Calculated properties

compound & space group & system & theory & remark & result & experiment \\
\hline
Cr3Co4Si & I4/mmm & - & DFT (PBEsol) & - & atomic volume 10.9 Å^3/atom & - \\
CrSO4 & C2/c & - & DFT (PBEsol) & - & heat of formation -1.45 eV/atom & - \\
MgZrPt4Ga2 & Amm2 & biaxially strained by +2% in the (001) plane & r2SCAN meta-GGA & - & distance from zirconium to the furthest atom in its first coordination sphere 2.927 angstrom; (001) out-of-plane strain -2.506 % & - \\
Ti3MoSi4 & Pmmm & +3% biaxial strain in the (001) plane & PBEsol+SOC & - & density of states within about 0.2 eV of the Fermi energy 0.645 states/eV per atom & - \\
W3MoSi2 & Fmm2 & ε_[100] = +1%, uniaxial & r2SCAN meta-GGA & - & a-axis length 4.952 angstrom; b 8.383 angstrom; cell length c 8.389 angstrom; ρ 13.42 g/cm3; average nearest-neighbor distance ⟨d_NN⟩ 2.524 angstrom; shortest W–neighbor distance in the first coordination shell 2.549 angstrom & - \\
Na2AgTlF6 & R3 & - & GLLB-SC & - & average electron effective mass 0.74 m0 & - \\
LuIrAl & P-62m & -1.2% biaxial strain in the (0001) plane & DFT (PBEsol) & - & atomic volume 17.9 Å^3/atom & - \\
NaF5 & I41/amd & at 5 GPa & G0W0+BSE & doubtful: the k-mesh, or the interpolation on it, may be too coarse & electron–hole binding energy of the lowest direct excitonic state 0.537 eV; excitation energy of the lowest-lying bright excitonic state 1.654 eV; absorption edge at α = 10 μm⁻¹ 1.592 eV & - \\
NaFeP & P4/nmm & at 1.5 GPa & rSCAN & - & calculated electronic band gap 0.00 eV & - \\
MnPt3O8 & R-3m & - & HSE06 hybrid DFT & - & maximum site-projected spin moment 3.139 μ_B; median photon energy hν for optical transitions 6.969 eV & - \\
Ta2RuCo3Ni2 & Cmmm & - & DFT (PBEsol) & - & compression modulus 261 GPa & - \\
LiAgGa2Se4 & I-4 & - & MACE-MPA-0 (machine-learned potential) & - & softest optical mode frequency at q = 0 (negative if unstable) 43.46 1/cm & - \\
MnCo2Sn & Fm-3m & biaxially strained by +1.5% in the (111) plane & DFT-LDA & - & density of states within about 0.2 eV of the Fermi energy 0.348 states/eV per atom; avg. Fermi velocity v_F 5.041 10⁵ m/s; spin polarization P close to the Fermi level 78.61 %; maximum site-projected spin moment 3.034 μ_B & unstrained MnCo2Sn (L2_1, Fm-3m): ordered moment 3.6 μB (for Mn) \\
Zn5HgTe6 & P1 & - & PET-OMAD-S (machine-learned potential) & - & atomic volume 26.1 Å^3/atom & - \\
TaSi3C4 & Amm2 & - & r2SCAN meta-GGA & - & atomic volume 11.4 Å^3/atom & - \\
Ta2Nb2MoP5 & P-6m2 & P-6m2 site ordering, fraction of unlike pairs = 7% & r2SCAN meta-GGA & - & density of states within about 0.4 eV of the Fermi energy 0.288 states/eV per atom; E_rel (reference: P-6m2 ordering, 13% unlike pairs) -3.002 meV/atom & - \\